With PBE+rVV10L, we obtain for trigonal TiMo3Se4Te4 (P3m1, trigonal) ((0001) biaxial strain, ε = +1%) a density of states within about 0.4 eV of the Fermi level of 0.336 states/eV per atom.

With DFT-PBE, we obtain for trigonal Ti3Mo3C2N4 (P-3m1, trigonal) (sheared by +1.2% between the [11-20] and [1-100] axes) a density of states within about 0.4 eV of the Fermi level of 0.459 states/eV per atom.

With vdW-DF-C09, we obtain for monoclinic CoPtNi6Si4 (Pm, monoclinic) (-0.8% [010] uniaxial strain) a density of states within about 0.4 eV of the Fermi level of 0.428 states/eV per atom.

Calculations on monoclinic Hf2ZrCN2 (C2/m, monoclinic) (Immm atomic arrangement) with RPBE yield a density of states within about 0.4 eV of the Fermi level of 0.256 states/eV per atom.

With DFT-PBEsol, we obtain for WSiC2 (P3m1) (+0.75% biaxial strain in the (0001) plane) a density of states within about 0.4 eV of the Fermi level of 0.338 states/eV per atom, an energy relative to the unstrained cell of 1.790 meV/atom and a mean in-plane stress, positive in tension of 3.292 GPa.

Calculations on monoclinic Hf4Ti3N7 (C2/m, monoclinic) (-1% [010] uniaxial strain) with DFT (LDA) yield a density of states within about 0.4 eV of the Fermi level of 0.365 states/eV per atom.

With DFT-PBEsol, we obtain for TaMo3As4 (P-6m2) a density of states within about 0.4 eV of the Fermi level of 0.443 states/eV per atom.

Calculations on trigonal Ta3RuS7Se (P3m1, trigonal) with PBE+D3(BJ) yield a density of states within about 0.4 eV of the Fermi level of 0.623 states/eV per atom.

Calculations on hexagonal CaCdMg10 (P6/mmm, hexagonal) with DFT (LDA) (remark: doubtful) yield a density of states within about 0.4 eV of the Fermi level of 0.475 states/eV per atom.

Calculations on trigonal Hg4Sn2S5Te (P3m1, trigonal) (under 0.5 GPa) with DFT (LDA) yield a density of states within about 0.4 eV of the Fermi level of 0.232 states/eV per atom.

With DFT-PBEsol, we obtain for cubic Fe3Sn (Fm-3m, cubic) (↑↓↑↓ spin stacking of (110) planes) a density of states within about 0.4 eV of the Fermi level of 1.222 states/eV per atom, a largest spin moment on one atom of 2.435 μB and an energy relative to the ferromagnetic start of 140.3 meV per Fe atom. Measurements on Fe3Sn (D0_19, P63/mmc) find an ordered moment of 2.27 μB (for Fe, 77 K).

With DFT-PBEsol, we obtain for tetragonal HfVN2 (P4/mmm, tetragonal) (nonmagnetic calculation) a density of states within about 0.4 eV of the Fermi level of 0.721 states/eV per atom and an energy relative to the ferromagnetic start of 9.77 meV per V atom.

Calculations on cubic platinum diselenide (Pa-3, cubic) with DFT-PBEsol yield a density of states within about 0.4 eV of the Fermi level of 0.589 states/eV per atom.

With PBE+D3(BJ), we obtain for NbMo3S4Se4 (P3m1) (+4.5% biaxial strain in the (0001) plane, other dimensions held) a density of states within about 0.4 eV of the Fermi level of 0.247 states/eV per atom, an energy relative to the unstrained cell of 51.27 meV/atom and a mean in-plane stress, positive in tension of 9.146 GPa.

Calculations on EuVSe4 (I41/amd) with DFT-PBEsol (remark: doubtful) yield a density of states within about 0.4 eV of the Fermi level of 0.837 states/eV per atom and a spin polarisation near the Fermi level of 81.52 %.

Calculations on tetragonal Cd8SnSiGe2 (I4/mmm, tetragonal) with DFT (LDA) yield a density of states within about 0.4 eV of the Fermi level of 0.258 states/eV per atom.

Calculations on SnGeTe4 (Cmc21) with r2SCAN+rVV10 yield a density of states within about 0.4 eV of the Fermi level of 0.332 states/eV per atom.

Calculations on trigonal Nb4CP3 (P3m1, trigonal) with PW91 yield a density of states within about 0.4 eV of the Fermi level of 0.493 states/eV per atom.

Calculations on Nb3CN2 (Pmmn) (-1% biaxial strain in the (001) plane) with DFT (LDA) yield a density of states within about 0.4 eV of the Fermi level of 0.458 states/eV per atom.

With DFT-PBE, we obtain for Ba2YCu4O8 (Cmmm) a density of states within about 0.4 eV of the Fermi level of 0.253 states/eV per atom.

With DFT-PBEsol, we obtain for hexagonal molybdenum diboride (P6_3/mmc, hexagonal) a density of states within about 0.4 eV of the Fermi level of 0.282 states/eV per atom.

With DFT-PBEsol, we obtain for hexagonal TaCu5 (P6_322, hexagonal) (remark: doubtful: the average over energy may be far from the value at the Fermi level itself, and can even change the other way) a density of states within about 0.4 eV of the Fermi level of 0.552 states/eV per atom.

With DFT (LDA), we obtain for trigonal Bi5SbS6 (P3m1, trigonal) a density of states within about 0.4 eV of the Fermi level of 0.136 states/eV per atom.

Calculations on orthorhombic TiNiSi with DFT (r2SCAN) yield a density of states within about 0.4 eV of the Fermi level of 0.476 states/eV per atom.